Calculated properties

## Cu2HfAs2 (copper hafnium arsenide) (#164)
MACE-MPA-0 (machine-learned potential) results
elastic stiffness constant C44: 15.09 GPa
Hill-averaged Poisson ratio: 0.371
polycrystalline longitudinal sound velocity: 4.061 km/s
v_t (polycrystal): 1.838 km/s
Debye characteristic temperature from elastic data: 238.9 K

## InGa3P2As2 (P-4m2)
PET-OMAD-S (machine-learned potential) results
elastic stiffness constant C44: 44.37 GPa
Hill-averaged Poisson ratio: 0.282
empirically estimated Vickers hardness: 5.176 GPa
polycrystalline longitudinal sound velocity: 4.793 km/s
v_t (polycrystal): 2.641 km/s
Debye characteristic temperature from elastic data: 309.8 K

## Cd5SnS5Te (#156)
HSE06 hybrid DFT results
elastic stiffness constant C44: 1.55 GPa
Hill-averaged Poisson ratio: 0.439
polycrystalline longitudinal sound velocity: 3.665 km/s
v_t (polycrystal): 1.210 km/s
Debye characteristic temperature from elastic data: 145.2 K

## Tl2SbBi (I-42d)
PET-MAD-S 1.6 (machine-learned potential) results
elastic stiffness constant C44: 19.41 GPa
Hill-averaged Poisson ratio: 0.343
polycrystalline longitudinal sound velocity: 2.625 km/s
v_t (polycrystal): 1.282 km/s
Debye characteristic temperature from elastic data: 126.5 K